First-principles data

triclinic AuSb₁₆F₄₇ (P1, #1) / optB86b-vdW / net moment: 0.00 μB per atom
BiZnF7 (Imma) / r2SCAN+rVV10 / volume: 15.5 Å³ per atom
trigonal Zr₈N₉ (P-3m1, #164) / r²SCAN / net moment: 0.00 μB per atom
rhombohedral Ti₃Mo₄ (01-12) surface (R-3m, #166) / r²SCAN / surface energy: 2.59 J/m²